With the study of a defect in DD-RSH-CAM (with r²SCAN+rVV10's lattice and size correction), we obtain for interstitial F in Cd3BeTe4 (P-43m) a depth of the defect donor level below the conduction band edge (DD-RSH-CAM functional) of 2.36 eV, a DD-RSH-CAM acceptor transition level of the defect relative to the valence band maximum of 1.35 eV and a depth of the deepest CTL from the closest band edge (DD-RSH-CAM functional) of 1.05 eV.
Calculations on Tl in an interstitial position in ε-InSe with a hydrogen-like model (on r²SCAN+rVV10's band mass) (remark: a hydrogen-like estimate) yield a depth of the defect donor level below the conduction band edge (DD-RSH-CAM functional) of 0.02 eV and a depth of the deepest CTL from the closest band edge (DD-RSH-CAM functional) of 0.02 eV.
With the study of a defect in DD-RSH-CAM (on r²SCAN+rVV10's structures), we obtain for interstitial F in Sb2F7 (P21/m) a depth of the defect donor level below the conduction band edge (DD-RSH-CAM functional) of 3.42 eV and a DD-RSH-CAM acceptor transition level of the defect relative to the valence band maximum of 4.27 eV.
With the study of a defect in DD-RSH-CAM (with r²SCAN+rVV10's lattice and size correction), we obtain for interstitial Cd in Cd2Zn2Te3Se (C2) a depth of the defect donor level below the conduction band edge (DD-RSH-CAM functional) of 0.24 eV and a depth of the deepest CTL from the closest band edge (DD-RSH-CAM functional) of 0.60 eV.